compound  symmetry  case  theory  remark  result
Ir3Mg2Sb  -  (10-10)-oriented film, ~8 Å thick, indexed on the ordered crystal's axes, outermost Mg replaced by Cd  HSEsol  -  work function 4.67 eV
Ru4Co7Ni  P3m1  -  N12  -  density of states within about 0.4 eV of the Fermi level 1.280 states/eV per atom; spin polarisation near the Fermi level -21.95 %; largest spin moment on one atom 1.641 μB
Mo2W3Ta2  C2/m  neutral N in an interstitial position (N_i), simulation box of 28 atoms  MVS  -  density of states within about 0.4 eV of the Fermi level 0.469 states/eV per atom
BiRh2MgO6  R3  neutral Rh vacancy (VRh) (site 1 of 2), vs. pure elements, 40 atoms/cell  HSE06  doubtful: it includes the strain energy of another functional's geometry  defect formation energy 2.93 eV